{"compound": "O2SnZn", "space_group": "P4/nmm", "method": "DFT (LDA)", "calculated band gap [eV]": 1.3}
{"compound": "Ni2GeSi", "space_group": "P21/m", "system": "+2% biaxial strain in the (001) plane, other dimensions held", "method": "DFT (r2SCAN)", "calculated band gap [eV]": 0.0}
{"compound": "O5WZr", "space_group": "I4mm", "system": "at 10 GPa", "method": "PBE0@PBE", "calculated band gap [eV]": 4.2}
{"compound": "HfO6V2", "space_group": "C222", "system": "-2% (100) biaxial strain", "method": "vdW-DF-C09", "calculated band gap [eV]": 0.0}
{"compound": "GeIn2O7Si", "space_group": "Cm", "method": "HSE06@PBE", "calculated band gap [eV]": 4.2}
{"compound": "Y2CdSe4", "space_group": "P3m1", "system": "P3m1 order with 50% unlike pairs", "method": "PBE0@PBE", "calculated band gap [eV]": 2.1}
{"compound": "N2OSiTi", "space_group": "Cc", "system": "at 4 GPa", "method": "DFT (r2SCAN)", "calculated band gap [eV]": 3.0}
{"compound": "ClSZn", "space_group": "P2_1/m", "method": "PBE+D3(BJ)", "calculated band gap [eV]": 0.0}